First-principles data

| Crystal | Case | Method | Remark | Si-Si distance in the transition state (breaking bond) [Å] | Magnitude of the transition state's imaginary frequency (rigid slab) [cm-1] | Net Bader charge on the adsorbate in the transition state [e] | Zero-point correction to the forward barrier [eV] |
|---|---|---|---|---|---|---|---|
| reaction Si2H6* → 2 SiH3* on Co/Si-terminated CoSi(100) precovered with 13.7 Si per nm² | 1.17 nm² surface supercell | rev-vdW-DF2 | - | 2.63 | 174 | 0.00 | -0.04 |
| the reaction SiHSi* → SiH* + Si* on Rh(100) | - | rev-vdW-DF2 | - | 4.09 | 129 | 1.60 | -0.02 |
| surface reaction Si3H8(ad) → SiH3SiH2(ad) + SiH3(ad) on Si-terminated Mo3Si(110) after deposition of 8.9 Si atoms/nm² | 1.35 nm² surface supercell | rev-vdW-DF2 | - | 2.62 | 254 | 0.03 | -0.04 |
| reaction Si2Cl6* → 2 SiCl3* on Si-terminated PtSi(011) (axes b < a < c) precovered with 15.8 Si per nm² | 1.58 nm² surface supercell | rev-vdW-DF2 | the search may have missed a lower arrangement of the layer; DFT didn't follow the whole path | 2.98 | 68 | -0.73 | -0.04 |